Co6Ru3In2MgC3 (space group #12) by PBEsol → volume 12 Å³/atom
Hf4TaMo3Ge4 (space group Pm) by PBEsol → energy of formation -0.6 eV/atom